{"formula": "H2(a) → 2 H(a) over Ru(10-15)", "xc": "rev-vdW-DF2", "remark": "this method missed its lab check; it probably has a faster way to split", "barrier height from the adsorbed reactant to the transition state [eV]": 0.11, "E_TS relative to the gas-phase reactant [eV]": -0.50}
{"formula": "dissociation of adsorbed MoO(C6H6) into adsorbed Mo(C6H6) and O on Mo(110)", "xc": "r2SCAN+rVV10//rev-vdW-DF2", "remark": "the same calculation in rev-vdW-DF2 missed its lab check; the saddle has no imaginary mode on a rigid slab; the barrier may be too low, as DFT didn't follow the whole path", "barrier height from the adsorbed reactant to the transition state [eV]": 0.89}